Calculated properties

InP (space group F-43m) doped with Cd to 1.2×10²¹ cm⁻³ (6.25% substitution of In), periodic dopant array, charge state q = 0, cell fixed to the undoped r2SCAN+rVV10 lattice, no SOC by HSE06 on r2SCAN geometries (remark: not checked against measurements) -> depth of the Fermi level below the VBM (pristine host, same hole density, compensating jellium) 0.289 eV
two-atom system of uncharged Br and Hg in free space, zero of energy at infinitely separated atoms, lowest electronic state obtained by scalar-relativistic LDA (remark: not checked against measurements) -> pair potential V(r) at r = 0.8 Å 615.9 eV, pair potential V(r) at r = 0.9 Å 377.8 eV, pair potential V(r) at r = 1 Å 234.0 eV, pair potential V(r) at r = 1.1 Å 147.1 eV, pair potential V(r) at r = 1.2 Å 93.69 eV, pair potential V(r) at r = 1.3 Å 60.18 eV